Calculated properties

At the DD-PBE0 on HSE06 geometries level, Mo on Hf's site in monoclinic HfO2 (P21/c) (charge 0, spin 1, about C1 symmetry, nucleus: O with 2 Hf at 2.04 to 2.11 Å and 1 Mo at 2.05 Å, 2.05 Å from the atom with the most spin) shows an isotropic ¹⁷O HFCC of 1.55 MHz, a ¹⁷O dipolar hyperfine coupling T (A∥ = a_iso + 2T) of -3.31 MHz, an eQV_zz/h at the ¹⁷O nucleus of -2.99 MHz and a Voronoi spin population of the atom of 0.077 electrons. According to r²SCAN+rVV10, 1,2,4-triazole adsorbed on bare W(110) (molecularly adsorbed at 0.88 per nm²) has a surface deformation energy of 0.30 eV, an adsorbate distortion energy of 2.48 eV, an interaction energy of the deformed adsorbate and surface of -5.35 eV and a non-local dispersion part of the adsorption energy of -0.54 eV. At the DFT-r2SCAN level, a Zn atom (neighbours O at 1.92, 1.99, 2.01 and 2.01 Å; H at 1.76 Å; nearest metal Zn at 2.79 Å; 1.76 Å from the defect) at interstitial H (charge 0; as H on metal; nearest metals Zn at 1.7 Å, Zn at 1.8 Å, In at 2.4 Å, Zn at 2.5 Å and In at 3.2 Å) in amorphous InGaZnO4 (remark: a learned potential made the glass; the isotropic part lacks core polarization; this form is never the stable one in HSE06) shows a ⁶⁷Zn isotropic hf coupling of -43.9 MHz, a zinc-67 principal hyperfine parameter A of smallest magnitude of -28.1 MHz, an intermediate-magnitude ⁶⁷Zn A-tensor principal component of -46.8 MHz and a ⁶⁷Zn hyperfine coupling Azz (largest-magnitude principal value) of -56.7 MHz. At the DD-PBE0 on HSE06 geometries level, Si on Al's site in wurtzite AlN (P63mc) (charge 0, spin 1/2, about Cs symmetry, nucleus: Al with 4 N at 1.88 to 1.90 Å, 3.15 Å from the atom with the most spin) (remark: this charge is never the stable one) shows a ²⁷Al CQ of -2.06 MHz and a Voronoi spin population of the atom of 0.020 electrons.